DFT results

With rev-vdW-DF2, we obtain for an adlayer of atomic Rh on Rh(111) (1.01 nm² cell) a work function (1.0 per nm²) of 5.03 eV, a mean Bader charge per adsorbate (1.0 per nm²) of 0.01 e, a work function (15.9 per nm²) of 5.45 eV and a mean Bader charge per adsorbate (15.9 per nm²) of -0.04 e.